[ωB97M-V//r²SCAN+rVV10] Br adsorbed on Si(100)-(2×1):Cl, one Cl per dimer atom, areal density of adsorbates: 0.85 nm⁻² (remark: not checked against measurements; a bond of the surface opens): adsorption energy (negative if bound) = -0.82 eV, adsorption energy (against half a free Br2 molecule) = 0.19 eV
[rev-vdW-DF2//r²SCAN+rVV10] SiH3(NiPr2) adsorption on the bare alpha-quartz SiO2(0001) slab capped by siloxane bridges, adsorbed without dissociation, 0.70/nm² (remark: not checked against measurements): adsorption energy (negative if bound) = -0.40 eV
[r²SCAN+rVV10] Hf(NMe2)4 adsorbed on aminated monoclinic HfO2(001), with 3.8 bridging NH2 and 3.8 bridging OH per nm², adsorbed without dissociation, 0.95/nm² (remark: not checked against measurements; the surface is metastable, as it has a lower form; at best metastable, as a reacted form is lower in r2SCAN+rVV10): adsorption energy (negative if bound) = -1.55 eV
[rev-vdW-DF2] Ru(acac)2(CO)2 adsorbed on Ru(10-15), acac: acetylacetonate (remark: this method missed its lab check; some starts fell apart, so it may be short-lived): adsorption energy (negative if bound) = -3.37 eV, formation energy (against Ru(s), CH4(g), H2O(g) and H2(g)) = 11.04 eV
[rev-vdW-DF2] SiH2(CH3)2 adsorbed on Mo(110) (remark: this method missed its lab check; some starts fell apart, so it may be short-lived): adsorption energy (negative if bound) = -2.12 eV, formation energy (against CH4(g), SiH4(g) and H2(g)) = -1.65 eV
[rev-vdW-DF2//r²SCAN+rVV10] atomic F adsorbed on fluorinated α-Al2O3(0001), with 5.1 terminal F and 5.1 bridging F per nm², areal density of adsorbates: 0.73 nm⁻² (remark: not checked against measurements; a bond of the surface opens): adsorption energy (negative if bound) = -1.65 eV, adsorption energy (against half a free F2 molecule) = -0.47 eV